compound & space group & functional & remark & ΔE$_f$ [eV atom⁻¹] \\
\hline
MnK2H6 & Fm-3m & HSE06 & - & -0.14 \\
Ta$_3$Ru$_2$Al & P4/mmm & vdW-DF-C09 & doubtful: it includes the strain energy of another functional's geometry & -0.23 \\
YScZnIn & P4$_2$/mmc & PBEsol & - & -0.41 \\
LuAgTe$_2$ & P-42$_1$m & r2SCAN & - & -1.01 \\